First-principles data

According to DD-PBE0 on HSE06 geometries, V_Mg in periclase (MgO) (charge +1, spin 3/2, about C2v symmetry) (remark: HSE06, which gave the structure, may spread the hole too far) has a total magnesium spin population of -0.05 electrons and a total oxygen spin population of 3.05 electrons.